r2SCAN+rVV10 run on Ba4AsSe2 (Cmcm, #63) finished: average volume of barium atoms by Bader partitioning = 32.7 Å3, average volume of arsenic atoms by Bader partitioning = 52.2 Å3, average volume of selenium atoms by Bader partitioning = 42.7 Å3
DFT (r2SCAN) run on Zr6RuIr (I4/mmm) finished: principal EFG component Vzz at the Ru site = -2.85 ×10²¹ V/m², (Vxx − Vyy)/Vzz at the Ru site = 0.00, Ru quadrupolar coupling magnitude = 31.7 MHz, highest NQR transition frequency for Ru = 9.52 MHz